{"compound": "TiNi2Cu", "space_group": "I-4m2, #119", "method": "LDA", "volume [Å^3/atom]": 11.3}